Calculated properties

[rev-vdW-DF2] Si0.5Ge0.5(100), dimers OH-terminated on Si and H-terminated on Ge, alternating sides along the row, band of the Si-O stretch of OH bonded to Si (mixed with the bend of OH bonded to Si; motion of the slab's own bonds; the lower in wavenumber of 2 such; 3 modes per cell) at the reacting site before the step O-H* + HfCl4 → O-HfCl3* + HCl, A_cell = 1.2 nm² (remark: not checked against measurements; one random arrangement of the alloy): infrared intensity (per cell, field normal to the surface) = 200 km/mol
[r2SCAN+rVV10] a Ge dangling bond (backed by two Ge and one O) near the interface of HfO2 on Ge(001), 0.4 Å into the Ge from interface 2, the lower (001) face of Ge against HfO2, total charge 0, reaction: Ge-H + H′2 → Ge-H′ + HH′ (remark: one path at one site in one model; an end point may not be fully relaxed; not checked against measurements): energy of the final state relative to the neutral passivated site alone and H2 in the gas = 0.44 eV
[rev-vdW-DF2] subsurface interstitial H under the Ru(10-11) surface, 1.5 H atoms/nm², most stable site 2.15 to 4.3 Å deep: vibrational frequency of H in the fixed host (lowest of three modes) = 825 cm⁻¹, vibrational frequency of H in the fixed host (middle of three modes) = 938 cm⁻¹, vibrational frequency of H in the fixed host (highest of three modes) = 966 cm⁻¹
[r2SCAN+rVV10 on rev-vdW-DF2 geometries] unmodified platinum (111), ordered monolayer of the thiol C11H24OS (R-SH → RS* + ½ H2, R = 11-hydroxyundecyl), coverage 4.28 molecules nm⁻², 2 per surface cell (remark: not checked against measurements): reaction energy per molecule (from the uncoated surface and the gas, negative if favourable) = -2.69 eV, work function of the uncoated surface = 5.84 eV
[PBEsol ΔSCF on r2SCAN+rVV10 geometries] bare β-Ga2O3 (010) surface, surface Ga atom (bonded to H and 3 O; level with the adsorbate-free surface's top heavy atom) beside reacted SiH(NMe2)3 (split into C4H12N2Si (on Ga and O), H (on Ga) and C2H6N (on Ga)), coverage 0.73 × 10¹⁴ cm⁻² (remark: its lab check passed, but had no case like this; the surface is metastable, as it has a lower form; other products may be lower): core-level Ga 2p3/2 binding-energy shift (relative to the substrate's own line) = -0.84 eV
[DFT (r2SCAN)] niobium disilicide (NbSi2) (P6222, hexagonal), C40-type, [0001] tensile loading, transverse and shear stresses relaxed: true tensile stress (at 1% tensile strain) = 4.14 GPa, true tensile stress (at 2.5% tensile strain) = 9.69 GPa, true tensile stress (at 5% tensile strain) = 17.4 GPa, true tensile stress (at 7.5% tensile strain) = 23.2 GPa, true tensile stress (at 10% tensile strain) = 27.9 GPa, true tensile stress (at 12.5% tensile strain) = 31.8 GPa
[ωB97X-D3(BJ)] gaseous Ti(OMe)4(NHMe2)⁻, doublet, anion of: (dimethylamine)tetramethoxotitanium: shortest Ti-O distance (center to ligand) = 1.941 Å, longest Ti-O distance (center to ligand) = 1.956 Å, Ti-N distance = 2.341 Å, smallest N-Ti-O angle = 81 degrees, largest N-Ti-O angle = 179 degrees, smallest O-Ti-O angle = 97 degrees
[ωB97M-V/SMD//B3LYP-D4 with no outer waters] [Y(C2H4O7P2)(H2O)4]− in water, capped trigonal prismatic, singlet, ligand bound by 3 phosphoryl O, protonated at alcohol O; ligand, in any protonation state: 1-hydroxyethane-1,1-diphosphonate: lowest Wiberg bond order from Y to the ligand's phosphoryl O = 0.41, highest Wiberg bond order from Y to the ligand's phosphoryl O = 0.51, lowest Wiberg bond order from Y to water = 0.30, highest Wiberg bond order from Y to water = 0.33
[DFT (r2SCAN)] initially clean Cu(111) with 4.6 O atoms added per nm², recoil ejection of Cu from the surface, outward kick perpendicular to the surface on the Cu atom (9 Cu-Cu plus 1 Cu-O surface bonds, 1.10 Å below the top atom), 0.66 nm² supercell at 0 K: mean length of its Cu-Cu bonds to the surface (before the kick) = 2.53 Å, length of its Cu-O bond to the surface (before the kick) = 1.86 Å, Bader charge of the kicked Cu (before the kick) = 0.27 e, mean Bader charge of the Cu bonded to it (before the kick) = 0.14 e, mean Bader charge of the O bonded to it (before the kick) = -0.94 e
[DFT (r2SCAN)] amorphous In-Ga-Zn oxide (In:Ga:Zn = 5:1:6), Zn atom (bonded to 5 O; 2.94 Å from the defect) at an O vacancy (charge 0; the missing O was bonded to 4 Zn; nearest metals Zn at 1.5 Å, Zn at 1.6 Å, Zn at 1.7 Å, Zn at 2.9 Å and Zn at 3.2 Å) (remark: not checked against measurements; a learned potential made the glass; with the core hole its sign may differ): initial-state Zn 1s binding-energy shift (relative to its element's mean in the defect-free film) = 0.12 eV, initial-state Zn 1s binding-energy shift (relative to the same atom without the defect) = 0.05 eV
[ωB97M-V/SMD//B3LYP-D4] aqueous-phase scission of the titanium–oxygen bond in Ti(OH)3-OTi(OH)3 (a molecular model for TiO2) by H2SO4, 3 extra explicit H2O, [preassociated etchant] = 1 M, via initial coordination of the entering group to the metal (remark: this method missed its lab check; includes the metal's uptake of water; the metal may hold too few waters; forms with a further bridge, which can be much lower, were left out): electronic energy of the reactant complex relative to the separated reactants = -143.1 kJ/mol, electronic energy of the first intermediate relative to the separated reactants (with the bond whole and a new group other than water on the metal) = -155.5 kJ/mol, electronic energy of the second transition state relative to the separated reactants (H transfer) = -103.4 kJ/mol, electronic energy of the second intermediate relative to the separated reactants (with the bond whole and a new group other than water on the metal) = -138.6 kJ/mol, electronic energy of the third transition state relative to the separated reactants (Ti-O breaks) = -127.6 kJ/mol, electronic energy of the product complex relative to the separated reactants = -125.7 kJ/mol
[r2SCAN+rVV10] H-covered Si(001)-2×1, neutral Al atom on Si's site, 2.36 nm² cell (remark: a state is metallic, and so sensitive to the k-mesh; its k-points omit Γ, so the gap may be too wide): computed gap of the thin slab with its surface states (with Al in the second atomic layer) = 0.05 eV, computed gap of the thin slab with its surface states (with Al in the fourth atomic layer (between the dimer rows)) = 0.03 eV, computed gap of the thin slab with its surface states (with Al in the ninth atomic layer) = 0.05 eV
[DFT (PBEsol)] 5-atom niobium cluster on an unsupported MoS2 monolayer with one out of 16 upper-layer S atoms missing, lowest-energy geometry found, no chemical reaction with the support (remark: the same calculation in r2SCAN+rVV10 missed its lab check; rests on an intact structure that is metastable against reacting with the surface; the program warned about an electronic state): binding energy per atom against free atoms (positive if bound) = 5.82 eV
[LDA on rescaled PBEsol geometries] titanium nitride (TiN) (Fm-3m, cubic), type A step edge (close-packed, square-microfaceted) on the nitrogen-terminated (111) face, no reconstruction, monolayer-high (remark: the same calculation in r2SCAN+rVV10 missed its lab check; the unreconstructed terrace may be unstable against steps): step formation energy per length (extrapolated to an isolated step from terraces 4.3 to 12.0 Å wide) = -335.1 meV/Å
[r2SCAN ΔSCF on r2SCAN+rVV10 geometries] pristine MgO (100) facet, O atom (bonded to H and C, and to Mg of the surface; donating an H bond to O) of intact adsorbed iPrOH, coverage 0.71 × 10¹⁴ cm⁻²: core-level O 1s binding energy (from the vacuum level of the adsorbate-free surface, calibrated to one measured line) = 537.13 eV, core-level O 1s binding-energy shift (relative to the substrate's own line) = 3.26 eV, initial-state part of the O 1s shift (relative to the substrate's own line) = 2.46 eV, final-state (screening) part of the O 1s shift (relative to the substrate's own line) = 0.80 eV
[PBEsol ΔSCF on r2SCAN+rVV10 geometries] uncovered (111) face of CoSi2 with a terminal silicon–cobalt–silicon trilayer, I atom (in I3Ti; bonded to Ti) of reacted TiI4 (split into I3Ti (on Co and Si) and I (on Co and Si)), coverage 0.91 × 10¹⁴ cm⁻² (remark: not checked against measurements; other products may be lower): core-level I 3d5/2 binding-energy shift (relative to I bonded to Ti in gaseous titanium tetraiodide, after adding the adsorbate-free surface's work function) = -2.22 eV
[hybrid DFT (HSE06)] wurtzite gallium nitride (P63mc, hexagonal), defect pair of the gallium self-interstitial and boron substituting for gallium, charge 0, spin 1/2, about Cs symmetry, nucleus: Ga with 3 N at 1.94 to 1.95 Å and 1 B at 2.00 Å, 2.99 Å from the atom with the most spin (remark: the isotropic part lacks core polarization): principal ⁶⁹Ga hyperfine value (smallest in size) = 659 MHz, principal ⁶⁹Ga hyperfine value (middle in size) = 660 MHz, principal ⁶⁹Ga hyperfine value (largest in size) = 797 MHz
[TASK on r2SCAN geometries] crystalline GaAlAs2 (P-4m2) with 6.8×10²⁰ cm⁻³ of Zn impurities at 6.25% Al-site occupancy, ordered alloy, neutral dopants in a periodic supercell, undoped r2SCAN lattice parameters, without SOC (remark: not checked against measurements): Fermi level below the valence band edge (undoped host with as many holes in jellium) = 0.192 eV
[r2SCAN+rVV10 with HSE06 band edges] clausthalite (lead selenide), arsenic substituting for lead, μi = μi(pure element) for every species (remark: not checked against measurements): formation energy with Fermi level in mid gap = 1.81 eV, most stable charge with Fermi level in mid gap = 1 e
[optB88-vdW//rev-vdW-DF2] C2H6(ads) → 2 CH3(ads) on W(110) (remark: the same calculation in rev-vdW-DF2 missed its lab check; only an estimate, as no saddle converged): activation barrier from the adsorbed reactant = 1.54 eV, energy of the transition state relative to the gas-phase reactant = 1.25 eV
[r2SCAN+rVV10] hydroxylated wurtzite ZnO(0001) surface with 5.6 OH per nm² in bridge sites, C atom (bonded to H and 2 C) of intact adsorbed hexafluoroacetylacetone (enol), coverage 0.92 × 10¹⁴ cm⁻² (remark: the slab has an unscreened polarization field; a bond of the surface opens): bond length C-H = 1.08 Å, shortest bond length C-C = 1.35 Å, longest bond length C-C = 1.51 Å, height above the adsorbate-free surface's top heavy atom = 2.0 Å
[binary-encounter-Bethe (BEB) theory on G0W0 levels//ωB97X-D3(BJ)] gaseous GaF3(CO), name: carbonyltrifluorogallium (remark: not checked against measurements): electron-impact ionization rate coefficient (Maxwellian electrons, kT = 2 eV) = 2.5e-17 m³/s, electron-impact ionization rate coefficient (Maxwellian electrons, kT = 3 eV) = 4.2e-16 m³/s, electron-impact ionization rate coefficient (Maxwellian electrons, kT = 5 eV) = 4.7e-15 m³/s, electron-impact ionization rate coefficient (Maxwellian electrons, kT = 10 eV) = 3.7e-14 m³/s
[binary-encounter-Bethe (BEB) theory on G0W0 levels//ωB97X-D3(BJ)] gaseous GaH3(thf), name: trihydrido(tetrahydrofuran)gallium (remark: not checked against measurements): total electron-impact ionization cross section at 100 eV = 16.2 Å², total electron-impact ionization cross section at 200 eV = 13.2 Å², total electron-impact ionization cross section at 500 eV = 8.02 Å², total electron-impact ionization cross section at 1000 eV = 4.98 Å²
[RPBE-D3//r2SCAN+rVV10] trisilylamine adsorbed on amorphous HfO2 with 6.7 F per nm², coverage 0.84 per nm², intact (remark: not checked against measurements; one small patch, and a learned potential made the glass; the surface is metastable, as it has a lower form): adsorption energy (negative if bound) = -0.88 eV